Simulation summary

Formula & Space group & Case & Method & Remark & Result \\
\hline
Hf-Ti-Co-Au compound HfTi$_{3}$Co$_{2}$Au$_{2}$ & Cm & under an applied pressure of 15 GPa & DFT-PBEsol & doubtful: it relaxed to a cell whose proportions differ from the given one's by over 8% & atomic volume 14.0 Å3/atom \\
LuInSn2 & P4/nmm & - & r²SCAN+SOC & - & theoretical band-gap energy 0.00 eV \\
CS2 & Cmce & - & rVV10 & - & theoretical band-gap energy 2.66 eV \\
Ge$_{4}$SiC & P3m1 & - & DFT-PBEsol & - & density of states N(E) averaged over approximately E$_{F}$ ± 0.2 eV 0.147 states/eV per atom \\